Calculations on an ordered monolayer of the phosphonic acid C2H7O3P (R-PO(OH)2 → RPO3H* + ½ H2, R = ethyl) on clean W(110) single-crystal surface (4.04 molecules per nm², 2 per cell) with rev-vdW-DF2 (remark: this kind of calculation missed its lab check) yield a film thickness from the topmost atom of the uncoated substrate to the topmost atom of the monolayer, ignoring hydrogen of 5.0 angstrom.